{"compound": "Ta2N", "space_group": "P-31m", "system": "dilute Lu solute", "method": "DFT-r2SCAN", "E_sol(Lu_Ta) [eV]": -0.53, "solution energy of Lu on the Ta site at saturation [eV]": 0.90, "volume change per Lu atom substituting for Ta [Å³]": 4.3}
{"compound": "TaVB3", "space_group": "Cmcm", "system": "dilute Lu solute", "method": "DFT-r2SCAN", "E_sol(Lu_Ta) [eV]": -1.32, "solution energy of Lu on the Ta site at saturation [eV]": 0.73, "volume change per Lu atom substituting for Ta [Å³]": 3.8}